lone Cu atom adsorbed on Au(111) with both in-plane lattice constants expanded by 3% by r²SCAN+rVV10 (remark: this method missed its lab check on metal adatoms) => adsorption energy from the free atom (negative if bound) -3.203 eV
Ge adatom on Fe(100) by r²SCAN+rVV10 (remark: not checked against measurements) => adsorption energy from the free atom (negative if bound) -5.220 eV
isolated Ti adatom on Al(111) under 1.5% biaxial compressive strain by RPBE (remark: the same calculation in r2SCAN+rVV10 missed its lab check on metal adatoms) => adsorption energy from the free atom (negative if bound) -3.007 eV
a single Ta adatom on bare α-Al2O3(0001) by r²SCAN+rVV10 (remark: this method missed its lab check on metal adatoms) => adsorption energy from the free atom (negative if bound) -3.797 eV
isolated Ta adatom on Pt(111) under 3% biaxial compressive strain by r²SCAN+rVV10 (remark: this method missed its lab check on metal adatoms; the program warned about an electronic state) => adsorption energy from the free atom (negative if bound) -7.933 eV
a single W adatom on Ag(111) under 1.5% of biaxial compression by RPBE (remark: the same calculation in r2SCAN+rVV10 missed its lab check on metal adatoms) => adsorption energy from the free atom (negative if bound) -1.791 eV
single Au adatom supported on a MoTe2 monolayer sheet by r²SCAN+rVV10 (remark: this method missed its lab check on metal adatoms) => adsorption energy from the free atom (negative if bound) -1.392 eV
lone Mn atom adsorbed on Ni(111) with both in-plane lattice constants expanded by 1.5% by RPBE (remark: the same calculation in r2SCAN+rVV10 missed its lab check on metal adatoms) => adsorption energy from the free atom (negative if bound) -2.904 eV
S adatom on Ta(110) by r²SCAN+rVV10 (remark: not checked against measurements) => adsorption energy from the free atom (negative if bound) -7.029 eV
lone Al atom adsorbed on Ir(111) with both in-plane lattice constants expanded by 1.5% by PBEsol (remark: the same calculation in r2SCAN+rVV10 missed its lab check on metal adatoms) => adsorption energy from the free atom (negative if bound) -4.861 eV
Cr adatom on Ti(0001) by RPBE (remark: the same calculation in r2SCAN+rVV10 missed its lab check on metal adatoms) => adsorption energy from the free atom (negative if bound) -2.713 eV
a single Pt adatom on Cu(100) under 1.5% of biaxial compression by r²SCAN+rVV10 (remark: this method missed its lab check on metal adatoms) => adsorption energy from the free atom (negative if bound) -5.382 eV
a single Nb adatom on monolayer 1T-ZrS2 by PBEsol (remark: the same calculation in r2SCAN+rVV10 missed its lab check on metal adatoms) => adsorption energy from the free atom (negative if bound) -6.318 eV
isolated In atom on bare Si(100) with tilted surface dimers in p(2×2) order by PBEsol (remark: the same calculation in r2SCAN+rVV10 missed its lab check on metal adatoms) => adsorption energy from the free atom (negative if bound) -2.889 eV
Zn adatom on Mg(0001) by PBEsol (remark: the same calculation in r2SCAN+rVV10 missed its lab check on metal adatoms) => adsorption energy from the free atom (negative if bound) -0.630 eV
single tungsten adatom supported on monolayer HfSe2 in the 1T phase by PBEsol (remark: the same calculation in r2SCAN+rVV10 missed its lab check on metal adatoms) => adsorption energy from the free atom (negative if bound) -5.360 eV
isolated Ti adatom on Co(0001) under 1.5% biaxial compressive strain by RPBE (remark: the same calculation in r2SCAN+rVV10 missed its lab check on metal adatoms) => adsorption energy from the free atom (negative if bound) -4.781 eV
single oxygen adatom supported on monolayer PtS2 in the 1T phase by rev-vdW-DF2 (remark: not checked against measurements) => adsorption energy from the free atom (negative if bound) -4.040 eV
a single W adatom on Ru(0001) with Pb in a quarter of its top layer by PBEsol (remark: the same calculation in r2SCAN+rVV10 missed its lab check on metal adatoms; a lower site may have been missed; the adatom is metastable, as it's lower once it enters or rearranges the surface; the added element's arrangement is assumed) => adsorption energy from the free atom (negative if bound) -7.124 eV
Ta adatom on W(211) by r²SCAN+rVV10 (remark: this method missed its lab check on metal adatoms; the program warned about an electronic state; the slab's magnetism may be an artefact) => adsorption energy from the free atom (negative if bound) -8.058 eV
single Al adatom on clean MgO(100) by rev-vdW-DF2 (remark: the same calculation in r2SCAN+rVV10 missed its lab check on metal adatoms) => adsorption energy from the free atom (negative if bound) -1.242 eV
single Bi adatom on clean NiSi(010) (Pnma setting with b as the shortest axis) by rev-vdW-DF2 (remark: the same calculation in r2SCAN+rVV10 missed its lab check on metal adatoms; the thin slab distorts; the surface is metastable, as it has a lower form) => adsorption energy from the free atom (negative if bound) -3.635 eV
isolated Ti adatom on clean β-Mo2N(001) by RPBE (remark: the same calculation in r2SCAN+rVV10 missed its lab check on metal adatoms) => adsorption energy from the free atom (negative if bound) -3.887 eV
F adatom on Mo(211) by RPBE (remark: not checked against measurements) => adsorption energy from the free atom (negative if bound) -5.358 eV
a single B adatom on bare RuAl(110) by RPBE (remark: not checked against measurements) => adsorption energy from the free atom (negative if bound) -6.003 eV
Zr adatom on Rh(111) by RPBE (remark: the same calculation in r2SCAN+rVV10 missed its lab check on metal adatoms) => adsorption energy from the free atom (negative if bound) -6.918 eV
single Ta atom adsorbed on monolayer hexagonal BN by rev-vdW-DF2 (remark: the same calculation in r2SCAN+rVV10 missed its lab check on metal adatoms; a closer site of lower spin may have been missed; functionals disagree on its spin) => adsorption energy from the free atom (negative if bound) -0.692 eV
single W adatom on bare CoSi2(111), ending in a Si-Co-Si trilayer by RPBE (remark: the same calculation in r2SCAN+rVV10 missed its lab check on metal adatoms) => adsorption energy from the free atom (negative if bound) -6.869 eV
isolated W adatom on the clean, Ti-terminated TiN(111) surface by RPBE (remark: the same calculation in r2SCAN+rVV10 missed its lab check on metal adatoms; the program warned about an electronic state; the slab's magnetism may be an artefact) => adsorption energy from the free atom (negative if bound) -5.095 eV
single Pd adatom on clean InAs(110) by rev-vdW-DF2 (remark: the same calculation in r2SCAN+rVV10 missed its lab check on metal adatoms; the adatom is metastable, as it's lower once it enters or rearranges the surface; it lies within the top layers, so is no ordinary adatom) => adsorption energy from the free atom (negative if bound) -3.366 eV
one Mn adatom on a diamond(111) surface whose top C atoms each carry one H by HSE06+D3(BJ)//r²SCAN+rVV10 (remark: the same calculation in r2SCAN+rVV10 missed its lab check on metal adatoms) => adsorption energy from the free atom (negative if bound) -0.308 eV
a single Bi adatom on Pd(111) by RPBE (remark: the same calculation in r2SCAN+rVV10 missed its lab check on metal adatoms; the slab's magnetism may be an artefact) => adsorption energy from the free atom (negative if bound) -3.598 eV